amorphous SiO2 with 4.1 OH/nm², band of the Si-O stretch of OH bonded to Si (the higher in wavenumber of 2 such; 2 modes per cell) at the reacting site after the step O-H* + Hf(NEtMe)4 → O-Hf(NEtMe)3* + HNEtMe, cell area 1.5 nm² by r2SCAN+rVV10 (remark: not checked against measurements; one small patch, and a learned potential made the glass; the product may have lower forms) -> infrared intensity (per cell, field normal to the surface) 39 km/mol
hydroxylated monoclinic HfO2(-111) with terminal and bridging OH densities of 2.3 and 2.3 nm⁻² respectively, band of the O-H stretch of hydrogen-bonded OH bonded to two Hf (the higher in wavenumber of 2 such; one mode per cell) at the reacting site after the step O-H* + SiCl4 → O-SiCl3* + HCl, cell area 1.3 nm² by GGA-PBEsol (remark: not checked against measurements; the product may have lower forms; rough, from few k-points) -> infrared intensity (per cell, summed over both in-plane directions) 1600 km/mol